{"formula": "CaFeGe2O6", "sg": "C2/c", "case": "(001) surface, 5.2 Å film", "xc": "DFT (PBEsol)", "magnetization M [μ_B/atom]": 0.40}
{"formula": "Y4As2PSb", "sg": "#65", "xc": "BLYP", "remark": "doubtful: it includes the strain energy of another functional's geometry", "formation energy referenced to the Cmmm phases of Y4As3Sb and Y4P3Sb [meV per atom]": -7.270}
{"formula": "SrO", "sg": "P63/mmc", "case": "(10-11) surface, 11.9 Å film", "xc": "r2SCAN+SOC", "conduction band minimum below the vacuum level [eV]": 2.40, "measured": "SrO (Fm-3m): electron affinity = 1 eV"}
{"formula": "Sr2B2S5", "sg": "#1", "xc": "DFT (r2SCAN)", "calculated largest energy gap near the Fermi level [eV]": 3.045, "calculated energy gap between occupied and unoccupied states [eV]": 3.045}
{"formula": "ZrHfCN", "sg": "#119", "case": "(100) surface, 6.9 Å slab", "xc": "PET-OMat-S (machine-learned potential)", "surface energy γ [J m-2]": 1.41}
{"formula": "Rh7Nb", "sg": "#225", "case": "Nb_Rh^{0} center (next to 12 Rh), 32 atoms per supercell", "xc": "DFT (r2SCAN)", "average outward relaxation of the first-neighbor shell around the defect [Å]": 0.013, "maximum host-atom displacement [Å]": 0.013}
{"formula": "hexagonal germanium(IV) oxide", "case": "Fe_Ge center, substitution level 1/9", "xc": "DFT (PBEsol)", "calculated largest energy gap near the Fermi level [eV]": 0.755, "calculated energy gap between occupied and unoccupied states [eV]": 0.755, "measured": "undoped GeO2 (hexagonal, quartz type, P3121): band gap = 6.6 eV"}
{"formula": "Ni2WSi3", "sg": "#26", "xc": "hybrid DFT (HSE06)", "calculated electronic band gap [eV]": 0.00}
{"formula": "Ti5MoZn4", "sg": "P4/mmm", "case": "(110) surface, 4.5 Å film", "xc": "DFT (r2SCAN)", "WF [eV]": 4.37}
{"formula": "MoVTi2C4", "sg": "#160", "case": "(11-20) surface, 7.5 Å slab", "xc": "DFT (r2SCAN)", "surface energy γ [J m-2]": 3.20}
{"formula": "NiCr4V5", "sg": "#123", "case": "(101) surface, 8.5 Å slab", "xc": "DFT (LDA)", "N(E) within ~0.2 eV of E_F [states/eV per atom]": 1.053}
{"formula": "In4Ag", "sg": "#139", "xc": "hybrid DFT (HSE06)", "calculated electronic band gap [eV]": 0.00}
{"formula": "Tl3CO3F", "sg": "#176", "xc": "DFT (r2SCAN)", "unit-cell edge length a [Å]": 7.516, "c-axis lattice parameter [Å]": 6.011}
{"formula": "BaNbP2O8", "sg": "P-3m1", "xc": "SevenNet-0 (machine-learned potential)", "heat of formation [eV atom⁻¹]": -2.57}
{"formula": "Sc5Pt4Zn", "sg": "P4/mmm", "case": "(101) surface, 13.0 Å film", "xc": "r2SCAN+rVV10", "surface energy γ [J m-2]": 2.11}
{"formula": "AlCuCr", "sg": "#129", "case": "Ga_Al center, substitution level 1/8", "xc": "BEEF-vdW", "N(E) within ~0.4 eV of E_F [states/eV per atom]": 0.479}
{"formula": "Ga2Rh2Y", "sg": "#67", "case": "Sn_Ga center (4-fold site), substitution level 1/12", "xc": "r2SCAN+SOC", "remark": "doubtful: it includes the strain energy of another functional's geometry", "substitution energy E_sub [eV]": 0.43}
{"formula": "CaSn2S5", "sg": "Pmmn", "xc": "optB88-vdW", "CBM effective mass [m_e]": 0.29}
{"formula": "NiRu3Mo2", "sg": "#187", "case": "W_Mo center, 12.5% W substitution", "xc": "OFR2", "N(E) within ~0.4 eV of E_F [states/eV per atom]": 1.114, "spin polarization near the Fermi level [%]": -8.14, "largest local spin magnetic moment μ_spin [μB]": 0.370}
{"formula": "Bi2InTi5", "sg": "#140", "case": "(100) surface, 10.6 Å slab", "xc": "r2SCAN+SOC", "N(E) within ~0.2 eV of E_F [states/eV per atom]": 1.047}
{"formula": "ordered Sr4As0.5P2.5", "sg": "#82", "case": "V_P^{0} center (site 2 of 2), 28 atoms per supercell", "xc": "DFT (r2SCAN)", "N(E) within ~0.4 eV of E_F [states/eV per atom]": 0.498}
{"formula": "W3VTa2", "sg": "#123", "xc": "DFT (r2SCAN)", "unit-cell edge length a [Å]": 3.180, "c-axis lattice parameter [Å]": 9.521}
{"formula": "Sc3P2", "sg": "Pnma", "case": "(010) surface, 5.6 Å film", "xc": "r2SCAN+D3(BJ)-ATM", "N(E) within ~0.2 eV of E_F [states/eV per atom]": 1.043}
{"formula": "Al4Au3Sr2Sb", "sg": "#115", "case": "H_i^{0} center, 30-atom cell, chemical potentials of the pure elements", "xc": "MS1", "remark": "doubtful: it includes the strain energy of another functional's geometry", "formation energy E_f [eV]": 0.18}